Simulation summary

* BaSrIn2Ge2 (P-3m1): r2SCAN Im ε_inter at ħω = 0.5 eV 5.8, Im ε_inter at ħω = 0.75 eV 7.6, Im ε_inter at ħω = 1 eV 6.2, Im ε_inter at ħω = 1.25 eV 6.6, Im ε_inter at ħω = 1.5 eV 12, Im ε_inter at ħω = 2 eV 15